DFT results

LDA run on V4WRu, (110) film, about 8 Å thick, with Fe for the outermost Ru finished: electronic density of states near the Fermi level (within about 0.2 eV) = 0.998 states/eV per atom
HSE06 run on Ag2Ba4N, (010)-oriented film, ≈12-Å-thick layer, indices in the ordered crystal's lattice basis finished: electronic density of states near the Fermi level (within about 0.2 eV) = 0.722 states/eV per atom
r²SCAN run on tetragonal Al3Pt2Rh in P4/mmm, (110) surface, slab thickness = 10.3 Å finished: electronic density of states near the Fermi level (within about 0.2 eV) = 0.297 states/eV per atom
r²SCAN+SOC run on orthorhombic Zn3Zr2 in Fdd2, (100) surface, slab thickness = 4.6 Å finished: electronic density of states near the Fermi level (within about 0.2 eV) = 0.855 states/eV per atom
LDA run on tetragonal Co4Ge6Mg in I-42m, (001) surface, slab thickness = 4.3 Å finished: electronic density of states near the Fermi level (within about 0.2 eV) = 0.931 states/eV per atom
HSE06 run on tetragonal Al3Ni2Rh in P4/mmm, (110) surface, slab thickness = 12.3 Å finished: electronic density of states near the Fermi level (within about 0.2 eV) = 0.317 states/eV per atom
LDA run on rhombohedral Al2Cu3Pt2 in R3m, (11-20) surface, slab thickness = 4.1 Å finished: electronic density of states near the Fermi level (within about 0.2 eV) = 0.661 states/eV per atom
r²SCAN run on tetragonal PtRh in P4/nmm, (101) surface, slab thickness = 10.2 Å (remark: doubtful) finished: electronic density of states near the Fermi level (within about 0.2 eV) = 1.641 states/eV per atom